Calculated properties

When Li5TlO4 (No. 59) is calculated with DFT (r2SCAN), the formation energy is -1.64 eV per atom. We ran DFT (r2SCAN) on La2Cm4O9 (P31m) and found that its formation energy is -3.55 eV per atom. We ran r2SCAN+rVV10 on Cu2CdO4 (No. 227) and found that its formation energy is -0.83 eV per atom. We ran r2SCAN+rVV10 on K2PtSe2 (Immm) and found that its formation energy is -1.06 eV per atom. When K2LiFe3P4 (No. 72) is calculated with r2SCAN+rVV10, the formation energy is -0.50 eV per atom. We ran DFT (PBE) on W4Al (No. 166) and found that its formation energy is 0.00 eV per atom. When Na2HgSnSe4 (No. 31) is calculated with DFT (r2SCAN), the formation energy is -0.74 eV per atom. We ran DFT (r2SCAN) on NaMgPS4 (I-4) and found that its formation energy is -0.96 eV per atom. We ran HSEsol on cubic perovskite RbSnBr3 (Pm-3m) and found that its formation energy is -1.23 eV per atom. When TiRhGa (P63/mmc) is calculated with DFT (r2SCAN), the formation energy is -0.79 eV per atom. We ran r2SCAN+rVV10 on Tl2HgSnSe4 (No. 121) and found that its formation energy is -0.44 eV per atom. We ran DFT (r2SCAN) on perovskite KNiF3 (Pm-3m) and found that its formation energy is -2.64 eV per atom.